With DD-r²SCANH, we obtain for Sr5MgS6 (C2/m) (-1.2% uniaxial strain along [010]) a computed VBM–CBM gap of 4.28 eV.
With GGA-PBEsol, we obtain for cubic Gd₃GaO (Pm3̄m) (uniaxial strain ε = -1.2% along [001]) (remark: not the ground state) a total magnetic moment per atom of 4.26 μB/atom.
With r²SCAN+D3(BJ), we obtain for rhombohedral AlCl₃ (R3̄) (at p = 4.5 GPa) (remark: without LO-TO splitting) a highest Γ-point phonon frequency of 465 cm-1.
Calculations on tetragonal BaYPt₂ (P4/mmm) with HSE yield a B_0 of 68 GPa.
With WC, we obtain for Ti3Pd (Pm-3n) a volume of 15.6 Å3/atom.
With HSEsol, we obtain for cubic CaLaAgGa (F4̄3m) a B_0 of 52 GPa.
With MS1, we obtain for orthorhombic ScSn₂TaO₆ (Amm2) an electron band mass of 0.40 m_0.
With PET-MAD-S 1.6 (machine-learned potential), we obtain for monoclinic ordered Sn₀.₂₅Si₀.₁₂₅Ge₀.₆₂₅ (Cm) a lowest zone-center optical phonon frequency (negative if imaginary) of 50.28 cm-1.
Calculations on AuCd-type NbPt (sheared by +5.4% between the [010] and [001] axes) with SG4 yield a DOS near E_F (about ±0.2 eV) of 0.850 states/eV per atom, a mean carrier speed at the Fermi energy of 4.000 10⁵ m/s, an E(ε) − E(0) of 11.64 meV per atom and a shear stress τ of 4.179 GPa.
Calculations on orthorhombic AlGa₃AsSb₃ (Pmm2) with GGA-PBEsol yield a lowest zone-center optical phonon frequency (negative if imaginary) of 49.90 cm-1.
Calculations on rhombohedral ordered Ga₀.₅Al₀.₅N (R3̄m) (at p = 9 GPa) with HSE06+BSE yield a refractive index at 589 nm including excitonic effects of 2.401.
With r²SCAN, we obtain for Ir2B (P63/mmc) a ρλ figure of merit for c-axis transport of 8.361 10⁻¹⁶ Ω m².